Computed values

At the G0W0@r²SCAN (with r²SCAN's spin-orbit coupling added) level, BeZnSi₂As₄ in I4̄, tetragonal shows a calculated lowest direct energy gap at the G0W0 level including spin–orbit interaction of 1.90 eV and a calculated difference between the direct and fundamental band gaps (G0W0+SOC) of 0.02 eV.
According to G0W0@r²SCAN (with r²SCAN's spin-orbit coupling added), Mg2InAsN4 in Pmn21 has a calculated lowest direct energy gap at the G0W0 level including spin–orbit interaction of 3.36 eV and a calculated difference between the direct and fundamental band gaps (G0W0+SOC) of 0.07 eV.
At the G0W0@r²SCAN level, Mg₂VN₃ in Cmc2₁, orthorhombic shows a calculated lowest direct energy gap at the G0W0 level including spin–orbit interaction of 3.72 eV and a calculated difference between the direct and fundamental band gaps (G0W0+SOC) of 0.36 eV.
According to G0W0@r²SCAN (with r²SCAN's spin-orbit coupling added), tetraindium triselenide in Pnnm, orthorhombic has a calculated lowest direct energy gap at the G0W0 level including spin–orbit interaction of 0.78 eV and a calculated difference between the direct and fundamental band gaps (G0W0+SOC) of 0.02 eV.
At the G0W0@r²SCAN (with r²SCAN's spin-orbit coupling added) level, Mg₂SnSiP₄ in I4̄, tetragonal shows a calculated lowest direct energy gap at the G0W0 level including spin–orbit interaction of 2.56 eV and a calculated difference between the direct and fundamental band gaps (G0W0+SOC) of 0.00 eV.
According to G0W0@r²SCAN (with r²SCAN's spin-orbit coupling added), Ti₂SnO₆ in P3̄1m, trigonal has a calculated lowest direct energy gap at the G0W0 level including spin–orbit interaction of 4.14 eV and a calculated difference between the direct and fundamental band gaps (G0W0+SOC) of 0.49 eV.
According to G0W0@r²SCAN (with r²SCAN's spin-orbit coupling added), RbScO₂ in P6₃/mmc, hexagonal has a calculated lowest direct energy gap at the G0W0 level including spin–orbit interaction of 6.45 eV and a calculated difference between the direct and fundamental band gaps (G0W0+SOC) of 0.48 eV.
According to G0W0@r²SCAN (with r²SCAN's spin-orbit coupling added), wurtzite cadmium selenide in P6₃mc, hexagonal has a calculated lowest direct energy gap at the G0W0 level including spin–orbit interaction of 1.71 eV and a calculated difference between the direct and fundamental band gaps (G0W0+SOC) of 0.00 eV.
According to G0W0@r²SCAN (with r²SCAN's spin-orbit coupling added), ZnBeO₂ in Pna2₁, orthorhombic has a calculated lowest direct energy gap at the G0W0 level including spin–orbit interaction of 5.70 eV and a calculated difference between the direct and fundamental band gaps (G0W0+SOC) of 0.00 eV.
At the G0W0@r²SCAN (with r²SCAN's spin-orbit coupling added) level, Y₃GaO₆ in Cmc2₁, orthorhombic shows a calculated lowest direct energy gap at the G0W0 level including spin–orbit interaction of 6.18 eV and a calculated difference between the direct and fundamental band gaps (G0W0+SOC) of 0.15 eV.
At the G0W0@r²SCAN (with r²SCAN's spin-orbit coupling added) level, BeSiAsP in Cc, monoclinic shows a calculated lowest direct energy gap at the G0W0 level including spin–orbit interaction of 1.93 eV and a calculated difference between the direct and fundamental band gaps (G0W0+SOC) of 0.00 eV.
At the G0W0@r²SCAN (with r²SCAN's spin-orbit coupling added) level, ordered Mg₀.₇₅Zn₀.₂₅S in Pmn2₁, orthorhombic shows a calculated lowest direct energy gap at the G0W0 level including spin–orbit interaction of 5.09 eV and a calculated difference between the direct and fundamental band gaps (G0W0+SOC) of 0.00 eV.